DFT results

Formula; Space group; Method; ΔHf [eV atom⁻¹]
Cl2 In1 Tl1; Pmmn; r2SCAN+rVV10; -1.09
Pb3BeO4; P63; r²SCAN; -1.66
Ba4 O12 Sn1 Ti3; R3m; r2SCAN+rVV10; -3.26
ZrTiSn; I4/mmm; PBE; -0.44
Hg1 Pb3; Pm-3m; r²SCAN; 0.02
Co3In2S2; R-3m; r²SCAN; -0.33
Al1 Li3 P2; P-4m2; r2SCAN+rVV10; -0.60
Cd1 La6 Pb1; Fm-3m; r²SCAN; -0.33